DFT results

Formula, Symmetry, System, Method, Remark, Result
an extra W atom in amorphous Si4O5N2, -, mean over cells' lowest sites, r2SCAN, not checked against measurements; a learned potential made the glass, E(2+/+) - E_VBM 1.00 eV; E(+/0) - E_VBM 1.83 eV
CHCHCCHCHCHO on the (100) surface of rhodium, -, -, rev-vdW-DF2, -, net atoms-in-molecules (AIM) charge of the adsorbate -0.89 e; adsorption-induced work function shift Δφ for a surface area of 1.16 nm² per adsorbate -0.67 eV; largest harmonic frequency of the adsorbed species 2998 cm^-1
Si–N bond cleavage in Si(NH2)3-NH2 (silicon nitride cluster model) via acid hydrolysis with aqueous H3O⁺, -, "no further explicit waters, etchant at 1 mol/L, associative path", ωB97M-V/SMD//B3LYP-D4, this method missed its lab check; the change with temperature is unreliable; with so few waters the barrier may be far off; ωB97M-V's Si-N barriers are far below those from measured etch rates, "largest free energy barrier at 80 °C measured from the reactants or any preceding minimum 64.4 kJ/mol; log₁₀(k_TST/s⁻¹) per bond (80 °C, [etchant] = 1 M) 3.3; largest free energy barrier at 160 °C measured from the reactants or any preceding minimum 67.8 kJ/mol; log₁₀(k_TST/s⁻¹) per bond (160 °C, [etchant] = 1 M) 4.8"
bond scission in CCC* to give C2* and a carbon adatom on Ru(10-15) with a pre-existing oxygen adlayer of 14.8 atoms per nm², -, 1.35 nm² cell, harmonic transition-state theory on r2SCAN+rVV10//rev-vdW-DF2, "the same calculation in rev-vdW-DF2 missed its lab check on clean surfaces' barriers; the surface itself rearranges; the layer rearranges into a higher form than its reference, and a lower one may exist; the search may have missed a lower arrangement of the layer; only an estimate, as no saddle converged", "200 °C forward rate constant, log10(k/s⁻¹) 7.7; 300 °C forward rate constant, log10(k/s⁻¹) 8.7; 400 °C forward rate constant, log10(k/s⁻¹) 9.4; log10 of the backward rate constant in site⁻¹ s⁻¹ at 300 °C and unit coverages 2.2"
the reaction MoBr4* → MoBr3* + Br* on Mo(110) precovered with 10.7 O per nm², -, 1.12 nm² cell, harmonic transition-state theory on optB88-vdW//rev-vdW-DF2, "the same calculation in rev-vdW-DF2 missed its lab check on clean surfaces' barriers; a bond is so stretched that an adsorbate may be little more than its pieces; the layer rearranges into a higher form than its reference, and a lower one may exist; it may split as it lands; the layer has a lower arrangement that the search missed; may be too fast, as any rise to the separated fragments isn't counted", "200 °C forward rate constant, log10(k/s⁻¹) 12.2; 300 °C forward rate constant, log10(k/s⁻¹) 12.3; 400 °C forward rate constant, log10(k/s⁻¹) 12.4"
N3≡Ga• + NH2 near the polar-face SiO2/Al0.25Ga0.75N interface, -, "0.6 Å into the Al0.25Ga0.75N from interface 1, the metal face, (0001), of Al0.25Ga0.75N against SiO2", r2SCAN, one site in one model; the passivant also bonds to other atoms; its depth differs with its charge; this method missed its lab check, "relaxed N-H bond length, charge 0 1.020 angstrom; harmonic N-H bond-stretching frequency, q = 0 3408 cm^-1; anharmonic N–H stretch-mode frequency at charge state 0 3238 cm^-1; harmonic ω(N-D) at charge state 0 2490 cm^-1; anharmonic N–D stretching-mode wavenumber (q = 0) 2399 cm^-1"
bare MgO(100), -, "ligand transfer O* + BBr3 → O-BBr2* + Br*, which hands Br to a top Mg atom (originally bonded to 5 O), 1.41 nm² cell", rev-vdW-DF2//r2SCAN+rVV10, not checked against measurements; the ligand ends on another atom, product energy with respect to the separated reactants -1.41 eV
boron phosphide (BP), No. 216, "Cu interstitial at the P-core 30° Shockley partial dislocation, Burgers vector 1/6⟨112⟩, line along ⟨110⟩, glide plane (111), core structure: glide set, with its core atoms paired along the line, one defect per 12.8 Å of line", r2SCAN, "this method missed its lab check in Si; includes the potential of a charged line, which depends on the cell", "E_b to the dislocation (E_b > 0 attractive), E_F at midgap, q_core = -1, q_bulk = +1 1.49 eV; binding energy to the dislocation in charge state +1 (positive = attractive) 0.98 eV"